Calculated properties

- α-cristobalite SiO₂(101) surface with 4.9 single silanol groups per nm², band of the bend of OH bonded to Hf and Si (mixed with the Si-O stretch of OH bonded to Si; motion of the slab's own bonds; one mode per cell) at the reacting site after the step O-H* + Hf(OMe)4 → O-Hf(OMe)3* + MeOH, slab model with a cell area of 1.6 nm²: GGA-PBEsol (remark: such values missed their lab check in r2SCAN+rVV10; the product may have lower forms) harm. freq. 926 cm-1
- clean (2 × 1) Si(001) surface, band of the bend of GeH bonded to three Si (2 modes per cell) at the reacting site after the step PH3(g) → PH2* + H* (at the two atoms of one dimer (bare Si and bare Ge)), slab model with a cell area of 2.4 nm²: GGA-PBEsol (remark: the product may have lower forms) mean harmonic wavenumber weighted by IR intensity 544 cm-1
- (10-10) surface of AlN with one NH₂ group bonded to each outermost aluminum and one hydrogen atom to each outermost nitrogen, band of the twist of CH2 bonded to C and N (3 modes per cell) at the reacting site after the step N-H* + Hf(NEtMe)4 → N-Hf(NEtMe)3* + HNEtMe, slab model with a cell area of 0.9 nm²: GGA-PBEsol (remark: the product may have lower forms) mean harmonic wavenumber weighted by IR intensity 1268 cm-1
- β-trisilicon tetranitride, Hf–Si defect pair (Hf(Si)–Si(N)), charge +3, Cs symmetry, local vibrational mode: the 2nd highest of 3 found about its light atoms, mostly of atoms other than the defect's Si, in a phonon gap: r²SCAN (remark: its lab check passed, but had no case like this; further local modes may be missing; may lie within the host's longitudinal optical band) harm. freq. 769 cm-1
- alpha-aluminum(III) oxide in R-3c, Zr–H defect pair (Zr(Al)–Hᵢ), charge 0, C3 symmetry, local vibrational mode: the 2nd highest of 2, 2-fold degenerate: RPBE at r2SCAN's lattice harm. freq. 1158 cm-1
- cubic cadmium(II) telluride, interstitial H atom, charge -1, C2v symmetry, local vibrational mode: the highest of 3, an asymmetric Cd-H-Cd stretch: HSE06 at r2SCAN's lattice vibrational wavenumber in the harmonic approximation using a cell with 64 sites and a single k point 1134 cm-1
- m-zirconium(IV) oxide, interstitial N atom, charge -1, at a 3-fold site of O, C1 symmetry, local vibrational mode: the only one, mainly a stretch of O-N: r²SCAN (remark: its lab check passed, but had no case like this; the structure may be metastable in r2SCAN) harm. freq. 893 cm-1, harmonic wavenumber after ¹⁴N → ¹⁵N isotopic substitution at the defect N atom 878 cm-1, harmonic LVM frequency with one ¹⁶O located 1.49 Å from the defect N replaced by ¹⁸O 870 cm-1
- Ge(100)-(2×1), with one H on each dimer atom, band of the antisymmetric Hf-Cl stretch of Cl bonded to Hf (2 modes per cell) at the reacting site after the step Ge-H* + HfCl4 → Ge-HfCl3* + HCl, 1.3 nm² cell: GGA-PBEsol (remark: the product may have lower forms) mean harmonic wavenumber weighted by IR intensity 392 cm-1
- bromellite (beryllium monoxide), interstitial H atom, charge -1, C3v symmetry, local vibrational mode: the 2nd highest of 2: RPBE at r2SCAN's lattice harm. freq. 1647 cm-1
- gaseous V(O)H, name: hydridooxovanadium: ωB97X-D3(BJ) harmonic frequency 1 of 3 (lowest to highest) 366 cm-1, harmonic frequency 2 of 3 (lowest to highest) 1115 cm-1, harmonic frequency 3 of 3 (lowest to highest) 1644 cm-1
- monoclinic gallium sesquioxide, C–N defect pair (C(O)–N(O)), charge -1, at a 3-fold site of O, C1 but nearly Cs symmetry, local vibrational mode: the 2nd highest of 2, shared by the defect's C and N: RPBE at r2SCAN's lattice (remark: its lab check passed, but had no case like this; may lie within the host's longitudinal optical band) harm. freq. 840 cm-1
- gaseous ZrOCl⁺, singlet, cation of: chlorooxozirconium: ωB97X-D3(BJ) harmonic frequency 1 of 3 (lowest to highest) 204 cm-1, harmonic frequency 2 of 3 (lowest to highest) 468 cm-1, harmonic frequency 3 of 3 (lowest to highest) 1078 cm-1